Simulation summary

Task: estimate the harmonic transition-state theory on RPBE//rev-vdW-DF2 result for the reaction SiCl2CH3* → SiClCH3* + Cl* on Si-terminated Mo5Si3(110).
Answer: log10 of the forward rate constant in s⁻¹ (200 °C) 11.2, log10 of the forward rate constant in s⁻¹ (300 °C) 11.5, log10 of the forward rate constant in s⁻¹ (400 °C) 11.7 and log10 of the backward rate constant in s⁻¹ (300 °C, per site at unit coverages) 4.5

Q: What does r²SCAN-D4//ωB97X-D3(BJ) give for the reactant complex of the gas-phase protolysis TaH2Cp2I + HI → TaHCp2I2 + H2 (total electron spin 0) (remark: not checked against measurements)?
A: The enthalpy at 298 K relative to the separated reactants is -31.4 kJ/mol.

Q: What does RPBE//rev-vdW-DF2 give for MoO2Br2 adsorbed on Si-terminated tetragonal MoSi2(112) precovered with 6.5 Br per nm² (1.24 nm² cell) (remark: the same calculation in rev-vdW-DF2 missed its lab check on clean surfaces; the surface itself rearranges; it may split as it lands; the layer has a lower arrangement that the search missed)?
A: The adsorption energy (negative if bound) is 0.84 eV.

Q: What does r²SCAN ΔSCF on r²SCAN+rVV10 geometries give for an F atom (bonded to Xe, and to Ti of the surface) of intact adsorbed XeF2 on bare anatase TiO2(101) (coverage 0.86 per nm²) (remark: its lab check passed, but had no case like this; at best metastable, as a reacted form is lower; less sure, as electrons probably drifted into a level that the hole pulls down)?
A: The core-level F 1s binding energy (from the vacuum level of the adsorbate-free surface, calibrated to one measured line) is 691.05 eV.

Task: estimate the transition-state theory on HSE06-D3(BJ)//r²SCAN+rVV10 result for the etch step CH3F(g) → CH3 (on 1 As) + F (on 1 In) (CH3F breaking its C-F bond) on bare InAs(110) (1.57 nm² cell) (remark: not checked against measurements).
Answer: log10 of the rate of crossing the barrier in s⁻¹ (from the gas at 1 Torr, per free site, 25 °C) -6.2, log10 of the rate of crossing the barrier in s⁻¹ (from the gas at 1 Torr, per free site, 250 °C) -2.7, log10 of the rate of crossing the barrier in s⁻¹ (from the gas at 1 Torr, per free site, 600 °C) -0.7, log10 of the rate constant of crossing the barrier in s⁻¹ (from the adsorbed state, 25 °C) -2.8, log10 of the rate constant of crossing the barrier in s⁻¹ (from the adsorbed state, 250 °C) 3.0 and log10 of the rate constant of crossing the barrier in s⁻¹ (from the adsorbed state, 600 °C) 6.2

Task: estimate the LDA on r²SCAN+rVV10 geometries result for Zn in place of Al at the 180° domain wall on (10-10) in wurtzite AlN (the zigzag inversion boundary IDB*, charge -1, one defect per 185 Å² of wall) (remark: not checked against measurements; uncorrected for its images' field, which can attract the wall).
Answer: binding energy to the wall (positive if they attract) 0.050 eV and size of its energy difference between the two domains 0.000 eV

Task: estimate the DD-PBE0 on HSE06 geometries result for Ca on Zr's site in monoclinic ZrO2 [P21/c] (charge -1, spin 1/2, about C1 symmetry, nucleus: Zr with 7 O at 2.05 to 2.26 Å, 4.77 Å from the atom with the most spin) (remark: this charge is never the stable one).
Answer: quadrupole coupling eQVzz/h of ⁹¹Zr -26.2 MHz and net spin on the atom (in its Voronoi cell) 0.001 electrons

Q: What does rev-vdW-DF2 give for Al(iPr-amd)(C2H5) adsorbed on Al/Cu-terminated η2-CuAl(001) (axes b < c < a) (iPr-amd: N,N'-diisopropylacetamidinate)?
A: The Al-N bond length within the adsorbate is 1.97 Å and the longest C-N bond length within the adsorbate is 1.57 Å.

Task: estimate the r2SCAN result for the 14 O atoms (those within 4 Å of the defect) at interstitial H (charge -1; as H on metal; nearest metals Ga at 1.5 Å, Ga at 2.7 Å, Ga at 2.8 Å, Ga at 2.9 Å and Ga at 3.1 Å) in amorphous In-Ga-O with In:Ga = 1:5 (remark: not checked against measurements; a learned potential made the glass; usually not the lowest form at this charge; without the cell's charged background, about 0.2 eV higher per unit of positive charge).
Answer: mean initial-state O 1s binding-energy shift (relative to the same atoms without the defect) -0.14 eV

Q: What does HSE06 give for Fe in an interstitial position in GaAs (charge +2, spin 2, about C3v symmetry, nucleus: As with 1 Fe at 2.48 Å and 4 Ga at 2.51 to 2.55 Å, 2.48 Å from the atom with the most spin, mean of 3 alike) (remark: the isotropic part lacks core polarization; in a test radical the isotropic part was over 25% off the all-electron value)?
A: The isotropic ⁷⁵As hyperfine coupling a is 8.83 MHz and the axial ⁷⁵As hyperfine coupling b (A∥ = a + 2b) is 4.62 MHz.

Q: What does HSE06 give for nitrogen substituting for oxygen near the interface of amorphous SiO2 on amorphous InGaZnO4 (interface 1, depth 0.8 Å into a-InGaZnO4, CN(Ga) = 1, CN(In) = 1, CN(Si) = 1) (remark: one site in one model; a metastable level; the glass itself may hold the carrier; this method missed its lab check)?
A: The transition level above valence band of amorphous InGaZnO4 (0/-1) is 2.18 eV, the transition level below conduction band of amorphous InGaZnO4 (0/-1) is 0.44 eV, the transition level above valence band of amorphous SiO2 (0/-1) is 2.56 eV and the transition level below conduction band of amorphous SiO2 (0/-1) is 4.91 eV.

Task: estimate the r2SCAN result for an O atom (bonded to 3 Ga; 2.57 Å from the defect) at an O vacancy (charge +2; the missing O was bonded to 1 In, 2 Ga and 1 Zn; nearest metals Ga at 2.1 Å, Ga at 2.3 Å, In at 2.7 Å, Ga at 3.0 Å and Zn at 3.0 Å) in In-Ga-Zn oxide (amorphous, 2:1:1 metal atomic ratio) (remark: not checked against measurements; a learned potential made the glass; includes a lasting rearrangement of the glass; without the cell's charged background, about 0.2 eV higher per unit of positive charge; with the core hole its sign may differ).
Answer: initial-state O 1s binding-energy shift (relative to its element's mean in the defect-free film) 0.70 eV and initial-state O 1s binding-energy shift (relative to the same atom without the defect) 0.31 eV

Task: estimate the harmonic transition-state theory on rev-vdW-DF2 result for the decomposition of chemisorbed or physisorbed RuH2(PF3)4 to surface-bound RuH(PF3)4 and H on Al/Ru-terminated RuAl(110) (remark: this method missed its lab check on barriers; an earlier saddle may be higher; further bonds break past the saddle).
Answer: log10 of the backward rate constant in s⁻¹ (300 °C, per site at unit coverages) -3.3 and log10 of the reaction probability per collision from the gas (300 °C) 0.0

Q: What does r2SCAN give for the bound He–vacancy pair, with the vacancy on the Al site, in NiAl [Pm-3m, #221] (He coordination: 7 Al + 7 Ni, one Ni atom shifted from Ni site to Al site)?
A: The vibrational energy ħω of He in the fixed host (lowest of three modes) is 59 meV, the vibrational energy ħω of He in the fixed host (middle of three modes) is 62 meV and the vibrational energy ħω of He in the fixed host (highest of three modes) is 62 meV.

Q: What does r2SCAN give for an O atom (bonded to 2 Ga and 1 Zn; 2.68 Å from the defect) at interstitial H (charge -1; as H on metal; nearest metals Ga at 1.6 Å, Ga at 2.5 Å, Zn at 2.7 Å, Ga at 2.8 Å and Zn at 3.0 Å) in amorphous Ga-Zn-O with Ga:Zn = 1:1 (remark: not checked against measurements; a learned potential made the glass; usually not the lowest form at this charge; includes a lasting rearrangement of the glass; without the cell's charged background, about 0.2 eV higher per unit of positive charge; with the core hole its sign may differ)?
A: The initial-state O 1s binding-energy shift (relative to its element's mean in the defect-free film) is -0.35 eV and the initial-state O 1s binding-energy shift (relative to the same atom without the defect) is 0.05 eV.

Task: estimate the r2SCAN result for Ni diffusion by exchange with a vacancy in NbC [Fm-3m, #225] (substituting for C, as a complex with a vacant C site) (remark: not checked against measurements; activation energies built on it missed their lab check).
Answer: migration barrier (in all three dimensions) 2.53 eV and top of the highest hop in which the guest moves (above the lowest guest-vacancy pair) 1.71 eV

Q: What does r2SCAN give for Li migration by the vacancy mechanism in Ni2Si [Pnma] (on Ni's site, paired with a vacancy of Ni, axes b < a < c, rich limits set by the pure elements or spontaneous vacancies, ignoring other compounds) (remark: this method missed its lab check; diffusion in real samples may be far faster)?
A: The activation energy of diffusion with equilibrium vacancies (Ni-rich) is 2.44 eV and the activation energy of diffusion with equilibrium vacancies (Si-rich) is 1.65 eV.

Q: What does PBE0-D3(BJ) on r²SCAN+rVV10 geometries give for the reaction Zn-O + H2 → Zn-H + H-O of one molecule with one Zn-O bond in ZnSnO3 in non-crystalline form (one representative site: d(Zn–O) = 2.06 Å, attacked Zn neighbors 5 O, leaving O neighbors 2 Sn + 2 Zn, ∠Zn–O–X = 104°, 109°, 110° from this bond) (remark: barely checked against measurements; a learned potential made the glass; probably about 0.2 eV too low, to judge by coupled cluster on molecules; the search is unsure in glasses with a metal; reducing the cations instead may be far more favourable; the attacked bond doesn't fully break; a higher saddle may lie on the way)?
A: The transition-state energy (relative to the free gas and the empty glass) is 1.64 eV and the activation barrier (from the molecule's lowest state beside the bond) is 0.90 eV.

Q: What does HSE06 give for Ga on Al's site next to interstitial H in θ-Al2O3 [C2/m] (charge 0, spin 1/2, on the Al site with 4 O at a mean 1.77 Å, about C1 symmetry, nucleus: Ga with 4 O at 1.83 to 1.89 Å and 1 H at 1.97 Å, part of the defect, 1.97 Å from the atom with the most spin) (remark: this charge is never the stable one; the isotropic part lacks core polarization)?
A: The isotropic ⁶⁹Ga hyperfine coupling a is 27.2 MHz and the axial ⁶⁹Ga hyperfine coupling b (A∥ = a + 2b) is 20.4 MHz.

Task: estimate the r²SCAN+rVV10 on r²SCAN geometries result for cobalt interstitial in amorphous GeS2 (E_F halfway between the valence and conduction band edges) (remark: not checked against measurements; a learned potential made the glass; the guest binds to a flaw of the glass in some cells).
Answer: most stable charge state 0.00 e

Q: What does HSE06 give for a pair made of a N atom occupying an O lattice site and a Ti atom occupying a Hf lattice site in monoclinic HfO2 (charge 0, spin 1/2, on the O site with 3 Hf at a mean 2.08 Å, about C1 symmetry, nucleus: Ti with 6 O at 1.87 to 2.29 Å and 1 N at 1.95 Å, part of the defect, 1.95 Å from the atom with the most spin) (remark: this charge is never the stable one)?
A: The net spin on the atom (in its Voronoi cell) is -0.027 electrons, the net s spin on the atom (in its PAW sphere) is -0.002 electrons, the net p spin on the atom (in its PAW sphere) is -0.002 electrons and the net d spin on the atom (in its PAW sphere) is -0.030 electrons.

Task: estimate the r²SCAN+rVV10 result for the reaction Ta-O-H* + TiCl4 → Ta-O-TiCl3* + HCl (next cycle's ligand exchange; following O-H* + TaCl5 → O-TaCl4* + HCl and then O-TaCl4* + H2O → O-TaCl3(OH)* + HCl and then O-TaCl3(OH)* + H2O → O-TaCl2(OH)2* + HCl and then O-TaCl2(OH)2* + H2O → O-TaCl(OH)3* + HCl and then O-TaCl(OH)3* + H2O → O-Ta(OH)4* + HCl; the grafted Ta is bonded to one O and one OH of the surface) on α-cristobalite SiO2(101) with a single-silanol density of 4.9 nm⁻² (1.63 nm² surface cell) (remark: this method missed its lab check on barriers).
Answer: activation barrier (from the adsorbed state) 0.91 eV, transition-state energy (relative to the separated reactants) -0.53 eV and reverse barrier (from the adsorbed products) 0.24 eV

Q: What does HSE06-D3(BJ)//r²SCAN+rVV10 give for the etch step (*Ge)(*GeH)2GeH + H(g) → Ge-H-Ge, with the radical bridging the two atoms whose bond has parted (H• breaking the Ge-Ge chain bond) on H-terminated Ge(110) (one H per surface Ge atom) (1.36 nm² supercell) (remark: its k-points omit Γ, so the gap may be too wide)?
A: The calculated gap of the thin slab with its surface states (before the step) is 2.47 eV, the highest occupied level of the slab (before the step, relative to vacuum) is -5.13 eV, the lowest unoccupied level of the slab (before the step, relative to vacuum) is -2.66 eV, the calculated gap of the thin slab with its surface states (after the step, with any gaseous product gone) is 1.04 eV, the highest occupied level of the slab (after the step, with any gaseous product gone, relative to vacuum) is -4.33 eV and the lowest unoccupied level of the slab (after the step, with any gaseous product gone, relative to vacuum) is -3.28 eV.

Q: What does r2SCAN give for a V_O carrying 2 extra H atoms near the HfSiO4/Si(001) heterointerface (d = 0.4 Å from interface 1 (upper Si(001)/a-HfSiO4 interface) into amorphous HfSiO4) (remark: one site in one model; the passivant doesn't stay bonded at the defect; not checked against measurements)?
A: The passivation reaction energy (negative if exothermic) exchanging atoms with H2 molecules (Fermi level at mid-gap of Si) is 0.08 eV.